Calculated properties

crystal	symmetry	case	functional	remark	result
Rh	Fm-3m	cleavage fracture on (110) planes, interlayer spacing 1.34 Å at the cleavage plane	PBEsol on rescaled r2SCAN geometries	not checked against measurements; may be of another magnetic state	Griffith work of fracture after relaxation in a 1×1 in-plane cell (both fracture surfaces together) 5.81 J/m^2; unrelaxed work of separation (both surfaces combined) 6.05 J/m^2; ideal cleavage strength (rigid separation, estimated at the opening where the r2SCAN stress peaks) 36.8 GPa
Al-terminated γ-TiAl(110) with one Ti atom replaced by Ge at a depth of 4.2 Å	-	planes indexed using the cell with four atoms	rev-vdW-DF2	this method missed its lab check on pure metals	formation energy of substitutional Ge on the Ti site (referenced to the elemental solids) 0.11 eV
carbon-bridged OSG (SiCOH) with bridging CH2:O = 1:3 (model Si32C16O48H32)	-	one CO molecule, diffusion bottleneck of a single cell, in an Si7O7 ring, centered 2.46 Å from the closest atom of the guest-free glass, closest contact d(C–O) = 2.69 Å	transition-state theory on r2SCAN+rVV10	not checked against measurements; the glass is a bond-switching model; uncertain by an order of magnitude or more; a real film may be far more permeable	log10(P in mol/m/s/Pa) for the given cell, dilute-gas regime, 25 °C -22.1; log10(P in mol/m/s/Pa) for the given cell, dilute-gas regime, 200 °C -19.6; log10(P in mol/m/s/Pa) for the given cell, dilute-gas regime, 400 °C -18.3
H-covered Si(001)-2×1 with rebonded SB steps	-	reaction SnCl4(g) + H* → SnCl3* + HCl(g) (exchange with a surface group; the two bonds swap partners) at a surface Si atom that is rebonded to a step, 4.73 nm² cell	ωB97M-V//r2SCAN+rVV10	not checked against measurements	reaction energy with both reactants and products at infinite separation -0.43 eV
decomposition of adsorbed CHCHCCCH to adsorbed CHCHC and adsorbed CHC on Co/Si-terminated CoSi(100)	-	-	RPBE//rev-vdW-DF2	-	ETS − EIS, with the adsorbed reactant as initial state 1.19 eV
the reaction TaBr5* + AlH2* → TaBr4* + AlH2Br* on Al-terminated Al3Ta(110)	-	-	r2SCAN+rVV10//rev-vdW-DF2	this method puts whole depositions too far uphill	reaction energy with each species adsorbed separately -1.62 eV
NH2 adsorbed on bare Mo(110)	-	coverage 0.89 per nm², intact	rev-vdW-DF2	the same calculation in r2SCAN+rVV10 missed its lab check	energy of adsorption, negative when adsorption is favorable -3.85 eV
InGaZnO4 with an amorphous structure	-	O atom (neighbours Ga at 1.87 Å (which has 5 O), Zn at 1.92 Å (4 O), Zn at 1.96 Å (4 O); 2.66 Å from the defect) at an O vacancy holding two H (charge +1; as two H on metals; the missing O was bonded to 1 Ga and 2 Zn; nearest metals Zn at 1.7 Å, Zn at 2.6 Å, Ga at 3.5 Å, Zn at 3.5 Å and Zn at 3.5 Å)	r2SCAN meta-GGA	a learned potential made the glass; this form is never the stable one in HSE06	local s spin magnetization inside the PAW sphere 0.004 electrons; p-orbital spin population in the atom's PAW sphere 0.069 electrons
gas-phase ion-pair dissociation e⁻ + MoO2(OH) → MoO(OH)⁺ + O⁻ + e⁻	-	-	r2SCAN-D4//ωB97X-D3(BJ)	not checked against measurements	thermodynamic threshold energy at 0 K 13.11 eV
CoSi2	Fm-3m	randomly located carbon interstitial defects (C_i), 2.9 per 100 host sites, initial site from a DFT search	GGA-PBEsol	the interstitials may not be on their most stable site	typical nearest-neighbour C–C separation 4.68 angstrom; typical shortest C–Co distance for each C atom 1.82 angstrom; typical shortest C–Si distance for each C atom 1.77 angstrom; typical nearest-neighbour Co–Co separation 3.70 angstrom; typical shortest Co–Si distance for each Co atom 2.27 angstrom; typical nearest-neighbour Si–Si separation 2.60 angstrom
bare Ru(0001) slab	-	surface Ru atom (bonded to 9 Ru, and to Mo of the adsorbate; 0.1 Å below the adsorbate-free surface's top heavy atom) beside the adsorbed product of the step MoOCl4 → MoOCl3* + Cl*, θ = 0.99 nm⁻²	r2SCAN on r2SCAN+rVV10 geometries	the product may have lower forms	atoms-in-molecules (AIM) charge on Ru in the ground state -0.03 e; Bader charge of Ru with the core hole (hole charge included) -0.34 e
polar o-ZrO2 with 6.25% of the cations replaced by Mg and 3.12% of the O sites left vacant as compensation	-	biaxially strained (0%) (111) film, one Zr30Mg2O62 special quasi-random supercell, monodomain state, direction 1 the long axis and direction 3 the polar axis, with P measured from fluorite	GGA-PBEsol	not checked against measurements	elastic stiffness coefficient c44 (Voigt notation) 62 GPa; elastic stiffness coefficient c55 (Voigt notation) 65 GPa; elastic stiffness coefficient c66 (Voigt notation) 88 GPa
solid Ti(C7H9N)Br4 (C7H9N has SMILES Cc1cccc(C)n1)	-	molecular crystal, space group C2, 2 formula units per primitive cell	rev-vdW-DF2	this method missed its lab check on differences between like compounds; probably too high, as the crystal has no thermal expansion or disorder	molar entropy of sublimation at T = 298 K and p = 1 bar 210 J/(mol K)
pristine GaAs(110)	-	surface Ga atom (bonded to 3 As, and to Cl of the adsorbate; 0.3 Å below the adsorbate-free surface's top heavy atom) beside the adsorbed product of the step HfCl4 → HfCl3* + Cl*, θ = 0.74 nm⁻²	r2SCAN ΔSCF on r2SCAN+rVV10 geometries	its lab check passed, but had no case like this; its calibration, in a metal, may not carry over; the product may have lower forms	Ga 2p3/2 XPS binding energy referred to the vacuum level of the surface before adsorption and calibrated to a single measured peak 1121.96 eV
borophosphosilicate glass (BPSG) with 3 B and 2 P atoms per 14 Si atoms (Si28B6P4O75 cell)	-	one NO molecule, min.-energy site, 1 cell, d(center–nearest atom) = 2.89 Å in pristine glass, min. contact d(N···O) = 2.78 Å	rev-vdW-DF2 on r2SCAN+rVV10 geometries	not checked against measurements; the glass is a bond-switching model; the search can miss sites where the gas takes an electron or reacts	E_sol (vs. free gas, < 0 if bound) -0.29 eV
near-interfacial V_O defect with one Cl atom added, a-HfO2 on a-InGaZn4O7	-	0.6 Å into the a-InGaZn4O7 from interface 1	HISS	one site in one model; not checked against measurements	binding energy Eb referenced to an isolated Cl atom, positive for a bound state, with the defect charge unchanged at +1 4.09 eV
perovskite-type SrTiO3 in which hafnium replaces 1 of the titanium atoms in 4 formula units	-	(111) film at +2% biaxial strain, space group P1, pseudocubic axes a ≤ b ≤ c, single domain at 0 K and fixed strain	DFT-LDA	the same calculation in r2SCAN+rVV10 missed its lab check; for one orientation of the dopants; seems to include a switch that may be irreversible; the cell is polar, so this may be a frozen ferroelectric's response; r2SCAN+rVV10 missed a lab check of how strain shifts anatase's soft mode; omits the quantum motion that keeps real SrTiO3 non-polar	electric-field-induced polarisation at 1 MV/cm along the softer of the two film-normal directions 16.31 μC/cm²; out-of-plane Wst at 1 MV/cm (softer field polarity) 6.34 J/cm³
BN	F-43m	vacancy of B next to a vacancy of N, charge +1, spin 1/2, about Cs symmetry, nucleus: B with 4 N at 1.47 to 1.60 Å, 3.06 Å from the atom with the most spin, mean of 2 alike	HSE06 hybrid DFT	in a test radical the isotropic part was over 25% off the all-electron value	a_iso(¹¹B) -3.80 MHz; A_dip(¹¹B) (A∥ = A_iso + 2A_dip) 0.75 MHz
AlN	P63mc	(0001) lamella of four cubic-stacked layers, both interfaces combined	HSE06 on r2SCAN geometries	-	change in electron potential energy across the fault in the direction of the cation face -1.141 eV
the product complex of the gas-phase ligand exchange AlF3 + Al(CH3)2Cl → AlClF2 + Al(CH3)2F	-	singlet	ωB97X-D3(BJ)	-	molar entropy at 298 K and 1 bar referenced to the isolated reactants -173.2 J/(mol K); length of the additional F-Al bond between the two reactants 1.87 angstrom; order of the additional fluorine-aluminum bond between the two reacting species from Mayer analysis 0.50; Σq_Hirshfeld (atoms of reactant 1) -0.05 e
bimolecular gas-phase exchange MoCl5 + Zn(C2H5)2 → Mo(C2H5)Cl4 + Zn(C2H5)Cl	-	-	r2SCAN-D4//ωB97X-D3(BJ)	not checked against measurements	ΔH‡ (298 K, doublet path, vs. separated reactants) -26.7 kJ mol⁻¹
4H-SiC	P63mc	P on Si's site next to a vacancy of Si, 4H polytype, charge 0, spin 3/2, on the hexagonal site of Si and the quasi-cubic site of Si, about Cs symmetry, nucleus: Si with 4 C at 1.83 to 1.92 Å, 4.92 Å from the atom with the most spin, mean of 2 alike	HSE06 hybrid DFT	-	spin density integrated over the atom's Voronoi cell 0.007 electrons; integrated s spin density inside the atomic PAW sphere -0.003 electrons; p-orbital spin population in the atom's PAW sphere -0.007 electrons; d-projected spin magnetization within the atom's PAW sphere 0.010 electrons
surface reaction CH3C(N)NC(CH2)CH2* → CH2C(CH2)NC(CH2)N* + H* on the Ni-terminated δ-Ni2Si(100) surface (axes b < a < c)	-	-	rev-vdW-DF2	not checked against measurements	reaction energy with each species adsorbed separately 0.80 eV
Si-O cleavage by aqueous acetic acid in a Si(OH)2F-OSiH3 cluster representing SiO2	-	1 M etchant, 3 more waters treated explicitly, associative channel	ωB97M-V/SMD//B3LYP-D4	this method missed its lab check; in ωB97M-V/SMD it lies below a neighboring minimum, so is no barrier from that side	Gibbs activation energy ΔG‡ of TS1 measured from the separate reactants (2 H transfers with formation of the Si-O bond, 25 °C) 43.9 kJ mol⁻¹; free energy of the hydrogen-transfer transition state TS2 with respect to the isolated reactants at 25 °C 68.4 kJ mol⁻¹